DFT results

Ca2Sb2O7 [C2/m] by GGA-PBEsol -> frequency of the lowest Γ-point optical mode (negative values denote imaginary frequencies) 81.39 cm-1
Cr5Ta [P6/mmm, hexagonal] by GGA-PBEsol -> frequency of the lowest Γ-point optical mode (negative values denote imaginary frequencies) 86.32 cm-1